Experimentally, TiAl (P4/mmm) has a formation enthalpy of -75.32 kJ/mol. Within MACE-MPA-0 (machine-learned potential), TiAl in P-6m2 is found to have a formation energy from the elements of -0.26 eV/atom.
Within DFT (PBE), Dy4FeCd in F-43m is found to have a formation energy from the elements of -0.14 eV/atom.
LiTa3O8 in Pmmn was studied in DFT (PBEsol), where its formation energy from the elements equals -2.79 eV/atom.
Within DFT (PBE), MgHf2Zr in Pmm2 (remark: doubtful: it includes the strain energy of another functional's geometry) is found to have a formation energy from the elements of 0.09 eV/atom.
Within DFT (PBE), ordered HgS0.25Se0.75 in Cm (remark: doubtful) is found to have a formation energy from the elements of -0.17 eV/atom.
Within SCAN, LaScO3 in P3m1 is found to have a formation energy from the elements of -3.70 eV/atom.
ordered RuGe0.25Si0.75 in R3 was studied in DFT (PBEsol), where its formation energy from the elements equals -0.58 eV/atom.
Within DFT-LDA, GeGa4Te7 in P-3m1 is found to have a formation energy from the elements of -0.17 eV/atom.
Within DFT (PBEsol), Sn4GeSi7 in Pm is found to have a formation energy from the elements of 0.10 eV/atom.
TiTaRu2 in P4/mmm was studied in LAK (remark: doubtful: it includes the strain energy of another functional's geometry), where its formation energy from the elements equals -0.62 eV/atom.
ordered Ba0.5Ca0.5TiO3 in P4/mmm was studied in DFT (PBE), where its formation energy from the elements equals -3.09 eV/atom.
CuTlSn2P4 in I-4 was studied in DFT (PBE) (remark: doubtful: it includes the strain energy of another functional's geometry), where its formation energy from the elements equals -0.01 eV/atom.
Within SevenNet-l3i5 (machine-learned potential), ScTaO4 in Cmc21 is found to have a formation energy from the elements of -3.07 eV/atom.
Within PET-OMat-S+D3(BJ) (machine-learned potential), MgSnN2 in P3m1 is found to have a formation energy from the elements of -0.41 eV/atom.
Measurements on SiC (phase not stated) find a formation enthalpy of -0.338 eV/atom (298 K). Within DFT (PBEsol), SiC in P3m1 is found to have a formation energy from the elements of 0.26 eV/atom.
Within DFT (PBEsol), MgReN2 in P63/mmc is found to have a formation energy from the elements of -0.44 eV/atom.